Calculated properties

Task: estimate the optB88-vdW//rev-vdW-DF2 result for NH3 adsorbed on the Mo(321) surface at an ethylbenzene precoverage of 1.2 nm⁻² (1.67 nm² cell, PhEt: ethylbenzene) (remark: the same calculation in rev-vdW-DF2 missed its lab check on clean surfaces).
Answer: adsorption energy (negative if bound) -1.03 eV

Q: What does HSE06 give for an adatom of Co on free-standing monolayer 1T-HfS2 (remark: depends on the cell's size; not checked against measurements)?
A: The binding energy of the free neutral atom to the sheet (positive if bound) is 2.36 eV.